Computed values

Compound & Space group & System & Theory & Density of states within about 0.2 eV of the Fermi level [states/eV per atom] & Energy relative to the unstrained cell [meV/atom] & Mean in-plane stress, positive in tension [GPa] \\
\hline
CoGaAl2 & Cmcm, orthorhombic & (010) biaxial strain, ε_∥ = -3%, ε_⊥ = 0 & GGA-PBEsol & 0.334 & 21.41 & -8.944 \\